Computed values

[PBE] fluorite-type NiSi2, Bi(Si), on 1 of 16 sublattice sites: density of states within about 0.4 eV of the Fermi level = 0.318 states/eV per atom
[PBEsol] W3MoGeSi7 (Pm): density of states within about 0.4 eV of the Fermi level = 0.138 states/eV per atom